Simulation summary

formula, symmetry, system, theory, remark, result
"Ge-substituted Pca2₁ Hf0.5Zr0.5O2, 6.25% of cation sites", -, "(111) film, 0% epitaxial strain, one Hf15Zr15Ge2O64 SQS supercell", r2SCAN+rVV10, -, effective coordination number of Ge 5.6; mean bond length of Ge 1.919 Å; effective coordination number of Hf 6.5; mean bond length of Hf 2.118 Å; effective coordination number of Zr 6.6; mean bond length of Zr 2.137 Å
polar orthorhombic (Pca21) Hf0.5Zr0.5O2, -, "in-plane lattice fixed to the polar phase's (111) plane at -3% biaxial strain, most stable orientation of this phase, one Hf16Zr16O64 special quasirandom structure", r2SCAN+rVV10, not checked against measurements, shortest edge of the pseudocubic cell 4.997 Å; middle edge of the pseudocubic cell 5.010 Å; longest edge of the pseudocubic cell 5.178 Å
clean NiAl(110), -, "Cl atom (bonded to Mo, and to Al of the surface; Cl-Mo 2.68 Å, Cl-surface Al 2.25 Å) of intact adsorbed MoOCl4, coverage 1.08 × 10¹⁴ cm⁻²", r2SCAN ΔSCF on r2SCAN+rVV10 geometries, "not checked against measurements; may be in another magnetic state; at best metastable, as a reacted form is lower", "core-level Cl 2p3/2 binding-energy shift (relative to Cl bonded to Mo in gaseous MoOCl4, after adding the adsorbate-free surface's work function) -2.67 eV; initial-state part of the Cl 2p3/2 shift (relative to Cl bonded to Mo in gaseous MoOCl4, after adding the adsorbate-free surface's work function) -0.64 eV; final-state (screening) part of the Cl 2p3/2 shift (relative to Cl bonded to Mo in gaseous MoOCl4, after adding the adsorbate-free surface's work function) -2.03 eV"
a-InGaZnO4 (cooling rate 270 K/ps), -, "O atom (bonded to 1 In, 1 Ga and 1 Zn; 3.59 Å from the defect) at interstitial H (charge -1; as a hydroxyl; nearest metals Ga at 2.3 Å, Ga at 2.3 Å, Zn at 2.4 Å, Zn at 2.5 Å and In at 3.2 Å)", HSE06 on r2SCAN geometries, "such values missed their lab check; a learned potential made the glass; metals trap two of the electrons, and in HSE06 such forms are almost never as stable as charge +1; includes a lasting rearrangement of the glass", quadrupole coupling C_Q of ¹⁷O 4.13 MHz
aqueous cleavage of the Sb-O bond of Sb(OH)2-OSb(OH)2 (a cluster model of the native oxide of a III-V compound of Sb) by acid hydrolysis with H3O⁺, -, "1 M etchant, 3 more waters treated explicitly, associative channel", ωB97M-V/SMD//B3LYP-D4, "this method missed its lab check; probably too high, as the hydronium must stay beside the bond", Gibbs energy of the product complex relative to the separated reactants (25 °C) 24.5 kJ/mol
dissociative ionization of gas-phase Si(O)HBr by electron impact to give SiOBr⁺ + H + 2e⁻, -, -, ωB97M-V//ωB97X-D3(BJ), not checked against measurements, thermochemical threshold energy at 0 K 12.52 eV
reaction TaI5(g) + SiH4(g) → Ta(SiH3)I4(g) + HI(g), -, -, ωB97X-D3(BJ), -, Ta-Si distance (new bond in the first product) 2.61 Å; Ta-Si Mayer bond order (new bond in the first product) 0.95; Hirshfeld charge on the Ta in the first product 0.29 e; H-I distance (new bond in the second product) 1.61 Å; H-I Mayer bond order (new bond in the second product) 0.99
gas-phase dissociative electron attachment e⁻ + FeCpEt(CO) → FeCp(CO) + C2H5⁻, -, -, ωB97M-V//ωB97X-D3(BJ), not checked against measurements; a ground state's spin is unsure, thermochemical threshold energy at 0 K 1.94 eV
Cu, "Fm-3m, #225", "randomly distributed C interstitials, N_defects/N_sites = 5.8/100", GGA-PBEsol, -, density 8.99 g/cm³; volume change from the perfect crystal with as many sites (uncertain by 0.5 points or more) 4.8 %
HfO2 in the amorphous state, -, "one He atom, most stable location in one simulation box, center-to-nearest-atom distance in undisturbed glass: 2.14 Å, shortest contact: He···O 2.25 Å", r2SCAN on r2SCAN+rVV10 geometries, not checked against measurements; a learned potential made the glass, "solution energy (from the free gas, negative if bound) 0.46 eV"
"water molecule taken up intact or as two OH groups by an amorphous oxide of indium, gallium and zinc in the atomic ratio 1:1:4", -, "at a site beside a void where it rests at charge 0 as two hydroxyls, with O bonded to In at 2.12 Å, In at 2.23 Å, and O bonded to Zn at 1.97 Å, In at 2.20 Å, Zn at 2.43 Å, Fermi level at the conduction band minimum, against water vapour", HISS, "a learned potential made the glass; not checked against measurements, and a related check on crystals missed; without dispersion; one site in one model; includes a lasting rearrangement of the glass", formation energy (charge 0) -1.44 eV
Cu2O(100) with 5.6 bridging OH per nm² (a model of copper's native oxide), -, "reaction O-H* + Hf(OiPr)4 → O-Hf(OiPr)3* + iPrOH (Hf(OiPr)4 = tetraisopropoxohafnium), 1.43 nm² cell, gas at 10 Pa", transition-state theory on rev-vdW-DF2//r2SCAN+rVV10, this method missed its lab check on sticking probabilities; crowded by its periodic images; includes a rearrangement of the surface, "log10 of the net rate per site in s⁻¹, ignoring competing reactions (150 °C) 4.1; log10 of the net rate per site in s⁻¹, ignoring competing reactions (250 °C) 4.1; log10 of the net rate per site in s⁻¹, ignoring competing reactions (350 °C) 4.0; log10 of the net rate per site in s⁻¹, ignoring competing reactions (450 °C) 3.8"